When ScMgZrNb2Al5 (R-3m) is calculated with DFT-PBEsol, the magnetic moment per atom is 0.00 μ_B/atom.
We ran r²SCAN+rVV10 on a Cd<sub>2</sub>Sn<sub>3</sub>S<sub>8</sub>(0001) slab (R-3m) and found that its ionization potential (semilocal DFT) is 6.72 eV and its electron affinity (semilocal DFT) is 5.62 eV.